DFT results

Compound, Space group, Case, Theory, Remark, Result
ZnV4Se8, F-43m, temperature: 300, r²SCAN, without scattering by spins, "largest principal value of the r2SCAN BTE lattice thermal conductivity tensor at 300 K 8.76 W/(m·K); isotopically pure average lattice thermal conductivity at 300 K (r2SCAN, BTE) 8.91 W/(m·K); BTE-calculated LTC along the a axis at 300 K using r2SCAN 8.76 W/(m·K); component of the lattice thermal conductivity tensor along b at 300 K (DFT-r2SCAN, BTE) 8.76 W/(m·K); r2SCAN BTE lattice thermal conductivity along c at 300 K 8.76 W/(m·K)"
ZnGa2GeN4, I-42m, temperature: 300, r2SCAN+rVV10, -, "largest principal value of the r2SCAN BTE lattice thermal conductivity tensor at 300 K 95.75 W/(m·K); isotopically pure average lattice thermal conductivity at 300 K (r2SCAN, BTE) 103.48 W/(m·K); τ_4ph⁻¹/τ_tot⁻¹ for heat-carrying modes (r2SCAN-BTE, T = 300 K) 3.2 %; phonon MFP at 50% of cumulative κL at 300 K from the Boltzmann transport equation with r2SCAN 367.0 nm; BTE-calculated LTC along the a axis at 300 K using r2SCAN 91.68 W/(m·K); component of the lattice thermal conductivity tensor along b at 300 K (DFT-r2SCAN, BTE) 91.68 W/(m·K)"
BeAl2SiO6, Pnma, -, r²SCAN, -, largest principal value of the r2SCAN BTE lattice thermal conductivity tensor at 300 K 20.92 W/(m·K)
Be4GaO4N, Imm2, "temperature: 300, grain: 20", r²SCAN, -, "largest principal value of the r2SCAN BTE lattice thermal conductivity tensor at 300 K 88.42 W/(m·K); isotopically pure average lattice thermal conductivity at 300 K (r2SCAN, BTE) 60.79 W/(m·K); τ_4ph⁻¹/τ_tot⁻¹ for heat-carrying modes (r2SCAN-BTE, T = 300 K) 3.9 %; phonon MFP at 50% of cumulative κL at 300 K from the Boltzmann transport equation with r2SCAN 46.4 nm; BTE-calculated LTC along the a axis at 300 K using r2SCAN 88.42 W/(m·K); component of the lattice thermal conductivity tensor along b at 300 K (DFT-r2SCAN, BTE) 70.13 W/(m·K)"
Be2GeSiP4, I-4, temperature: 300, r²SCAN, -, "largest principal value of the r2SCAN BTE lattice thermal conductivity tensor at 300 K 78.00 W/(m·K); isotopically pure average lattice thermal conductivity at 300 K (r2SCAN, BTE) 86.11 W/(m·K); τ_4ph⁻¹/τ_tot⁻¹ for heat-carrying modes (r2SCAN-BTE, T = 300 K) 4.6 %; phonon MFP at 50% of cumulative κL at 300 K from the Boltzmann transport equation with r2SCAN 621.9 nm; BTE-calculated LTC along the a axis at 300 K using r2SCAN 78.00 W/(m·K); component of the lattice thermal conductivity tensor along b at 300 K (DFT-r2SCAN, BTE) 78.00 W/(m·K)"
Se8S, C2, temperature: 300, r2SCAN+rVV10, -, "largest principal value of the r2SCAN BTE lattice thermal conductivity tensor at 300 K 3.20 W/(m·K); isotopically pure average lattice thermal conductivity at 300 K (r2SCAN, BTE) 1.61 W/(m·K); τ_4ph⁻¹/τ_tot⁻¹ for heat-carrying modes (r2SCAN-BTE, T = 300 K) 9.0 %; phonon MFP at 50% of cumulative κL at 300 K from the Boltzmann transport equation with r2SCAN 12.5 nm; BTE-calculated LTC along the a axis at 300 K using r2SCAN 0.87 W/(m·K); component of the lattice thermal conductivity tensor along b at 300 K (DFT-r2SCAN, BTE) 0.71 W/(m·K)"
CuAu-ordered CuAlSe2, P-4m2, "temperature: 300, grain: 20", r2SCAN+rVV10, -, "largest principal value of the r2SCAN BTE lattice thermal conductivity tensor at 300 K 9.15 W/(m·K); isotopically pure average lattice thermal conductivity at 300 K (r2SCAN, BTE) 8.53 W/(m·K); τ_4ph⁻¹/τ_tot⁻¹ for heat-carrying modes (r2SCAN-BTE, T = 300 K) 19.0 %; phonon MFP at 50% of cumulative κL at 300 K from the Boltzmann transport equation with r2SCAN 85.5 nm; BTE-calculated LTC along the a axis at 300 K using r2SCAN 9.15 W/(m·K); component of the lattice thermal conductivity tensor along b at 300 K (DFT-r2SCAN, BTE) 9.15 W/(m·K)"
InGa3N4, Cmc21, -, r²SCAN, -, largest principal value of the r2SCAN BTE lattice thermal conductivity tensor at 300 K 74.03 W/(m·K)
CsIO3 (cesium iodate), R3m, temperature: 300, r²SCAN, -, "largest principal value of the r2SCAN BTE lattice thermal conductivity tensor at 300 K 1.11 W/(m·K); isotopically pure average lattice thermal conductivity at 300 K (r2SCAN, BTE) 1.07 W/(m·K); τ_4ph⁻¹/τ_tot⁻¹ for heat-carrying modes (r2SCAN-BTE, T = 300 K) 19.9 %; phonon MFP at 50% of cumulative κL at 300 K from the Boltzmann transport equation with r2SCAN 7.8 nm; BTE-calculated LTC along the a axis at 300 K using r2SCAN 1.11 W/(m·K); component of the lattice thermal conductivity tensor along b at 300 K (DFT-r2SCAN, BTE) 1.11 W/(m·K)"
WB6O12, R-3, temperature: 300, r²SCAN, -, "largest principal value of the r2SCAN BTE lattice thermal conductivity tensor at 300 K 3.02 W/(m·K); isotopically pure average lattice thermal conductivity at 300 K (r2SCAN, BTE) 2.65 W/(m·K); τ_4ph⁻¹/τ_tot⁻¹ for heat-carrying modes (r2SCAN-BTE, T = 300 K) 19.1 %; phonon MFP at 50% of cumulative κL at 300 K from the Boltzmann transport equation with r2SCAN 20.2 nm; BTE-calculated LTC along the a axis at 300 K using r2SCAN 2.40 W/(m·K); component of the lattice thermal conductivity tensor along b at 300 K (DFT-r2SCAN, BTE) 2.40 W/(m·K)"
CaHfSi2O7, C2, -, r²SCAN, -, largest principal value of the r2SCAN BTE lattice thermal conductivity tensor at 300 K 3.93 W/(m·K)
pyrochlore gadolinium pyrogermanate, -, temperature: 300, r²SCAN, without scattering by spins, "largest principal value of the r2SCAN BTE lattice thermal conductivity tensor at 300 K 6.37 W/(m·K); isotopically pure average lattice thermal conductivity at 300 K (r2SCAN, BTE) 6.44 W/(m·K); BTE-calculated LTC along the a axis at 300 K using r2SCAN 6.37 W/(m·K); component of the lattice thermal conductivity tensor along b at 300 K (DFT-r2SCAN, BTE) 6.37 W/(m·K); r2SCAN BTE lattice thermal conductivity along c at 300 K 6.37 W/(m·K)"
Cs2NiSe16, P-4b2, temperature: 300, r2SCAN+rVV10, -, "largest principal value of the r2SCAN BTE lattice thermal conductivity tensor at 300 K 0.32 W/(m·K); isotopically pure average lattice thermal conductivity at 300 K (r2SCAN, BTE) 0.29 W/(m·K); τ_4ph⁻¹/τ_tot⁻¹ for heat-carrying modes (r2SCAN-BTE, T = 300 K) 15.3 %; phonon MFP at 50% of cumulative κL at 300 K from the Boltzmann transport equation with r2SCAN 7.6 nm; BTE-calculated LTC along the a axis at 300 K using r2SCAN 0.32 W/(m·K); component of the lattice thermal conductivity tensor along b at 300 K (DFT-r2SCAN, BTE) 0.32 W/(m·K)"
RaMnO3, P63/mmc, temperature: 300, r²SCAN, without scattering by spins, "largest principal value of the r2SCAN BTE lattice thermal conductivity tensor at 300 K 46.61 W/(m·K); isotopically pure average lattice thermal conductivity at 300 K (r2SCAN, BTE) 17.85 W/(m·K); BTE-calculated LTC along the a axis at 300 K using r2SCAN 3.39 W/(m·K); component of the lattice thermal conductivity tensor along b at 300 K (DFT-r2SCAN, BTE) 3.39 W/(m·K); r2SCAN BTE lattice thermal conductivity along c at 300 K 46.61 W/(m·K)"
GeTe (germanium telluride), Pnma, -, r2SCAN+D4, -, largest principal value of the r2SCAN BTE lattice thermal conductivity tensor at 300 K 5.97 W/(m·K)
kyanite-type Al2GeO5, -, temperature: 300, r²SCAN, -, "largest principal value of the r2SCAN BTE lattice thermal conductivity tensor at 300 K 24.21 W/(m·K); isotopically pure average lattice thermal conductivity at 300 K (r2SCAN, BTE) 21.87 W/(m·K); τ_4ph⁻¹/τ_tot⁻¹ for heat-carrying modes (r2SCAN-BTE, T = 300 K) 1.7 %; phonon MFP at 50% of cumulative κL at 300 K from the Boltzmann transport equation with r2SCAN 124.4 nm; BTE-calculated LTC along the a axis at 300 K using r2SCAN 19.34 W/(m·K); component of the lattice thermal conductivity tensor along b at 300 K (DFT-r2SCAN, BTE) 22.56 W/(m·K)"
Be2PtS3, P-4m2, temperature: 300, r²SCAN, -, "largest principal value of the r2SCAN BTE lattice thermal conductivity tensor at 300 K 68.63 W/(m·K); isotopically pure average lattice thermal conductivity at 300 K (r2SCAN, BTE) 52.33 W/(m·K); τ_4ph⁻¹/τ_tot⁻¹ for heat-carrying modes (r2SCAN-BTE, T = 300 K) 4.6 %; phonon MFP at 50% of cumulative κL at 300 K from the Boltzmann transport equation with r2SCAN 154.1 nm; BTE-calculated LTC along the a axis at 300 K using r2SCAN 68.63 W/(m·K); component of the lattice thermal conductivity tensor along b at 300 K (DFT-r2SCAN, BTE) 68.63 W/(m·K)"
PdPt2S3, P42/mmc, temperature: 300, r²SCAN, -, "largest principal value of the r2SCAN BTE lattice thermal conductivity tensor at 300 K 49.60 W/(m·K); isotopically pure average lattice thermal conductivity at 300 K (r2SCAN, BTE) 44.25 W/(m·K); τ_4ph⁻¹/τ_tot⁻¹ for heat-carrying modes (r2SCAN-BTE, T = 300 K) 8.0 %; phonon MFP at 50% of cumulative κL at 300 K from the Boltzmann transport equation with r2SCAN 137.3 nm; BTE-calculated LTC along the a axis at 300 K using r2SCAN 49.60 W/(m·K); component of the lattice thermal conductivity tensor along b at 300 K (DFT-r2SCAN, BTE) 49.60 W/(m·K)"
orthorhombic-I ZrO2, Pbca, -, r²SCAN, -, largest principal value of the r2SCAN BTE lattice thermal conductivity tensor at 300 K 11.77 W/(m·K)
MgCdZnAs2, I41/acd, -, r2SCAN+rVV10, -, largest principal value of the r2SCAN BTE lattice thermal conductivity tensor at 300 K 0.88 W/(m·K)
Be2BPN4, I-4, temperature: 300, r²SCAN, -, "largest principal value of the r2SCAN BTE lattice thermal conductivity tensor at 300 K 279.01 W/(m·K); isotopically pure average lattice thermal conductivity at 300 K (r2SCAN, BTE) 269.93 W/(m·K); τ_4ph⁻¹/τ_tot⁻¹ for heat-carrying modes (r2SCAN-BTE, T = 300 K) 1.6 %; phonon MFP at 50% of cumulative κL at 300 K from the Boltzmann transport equation with r2SCAN 229.3 nm; BTE-calculated LTC along the a axis at 300 K using r2SCAN 248.83 W/(m·K); component of the lattice thermal conductivity tensor along b at 300 K (DFT-r2SCAN, BTE) 248.83 W/(m·K)"
Cd2SeS, I-42d, temperature: 300, r²SCAN, -, "largest principal value of the r2SCAN BTE lattice thermal conductivity tensor at 300 K 8.03 W/(m·K); isotopically pure average lattice thermal conductivity at 300 K (r2SCAN, BTE) 8.10 W/(m·K); proportion of the scattering of heat-conducting phonons due to four-phonon processes at 300 K with the r²SCAN meta-GGA 35 %; phonon MFP at 50% of cumulative κL at 300 K from the Boltzmann transport equation with r2SCAN 227.2 nm; BTE-calculated LTC along the a axis at 300 K using r2SCAN 7.90 W/(m·K); component of the lattice thermal conductivity tensor along b at 300 K (DFT-r2SCAN, BTE) 7.90 W/(m·K)"
M'-type dysprosium tantalate, -, -, r²SCAN, -, largest principal value of the r2SCAN BTE lattice thermal conductivity tensor at 300 K 8.89 W/(m·K)
Cs2SmReN4, Pmn21, temperature: 300, r²SCAN, -, "largest principal value of the r2SCAN BTE lattice thermal conductivity tensor at 300 K 0.80 W/(m·K); isotopically pure average lattice thermal conductivity at 300 K (r2SCAN, BTE) 0.73 W/(m·K); τ_4ph⁻¹/τ_tot⁻¹ for heat-carrying modes (r2SCAN-BTE, T = 300 K) 25.5 %; phonon MFP at 50% of cumulative κL at 300 K from the Boltzmann transport equation with r2SCAN 7.3 nm; BTE-calculated LTC along the a axis at 300 K using r2SCAN 0.80 W/(m·K); component of the lattice thermal conductivity tensor along b at 300 K (DFT-r2SCAN, BTE) 0.67 W/(m·K)"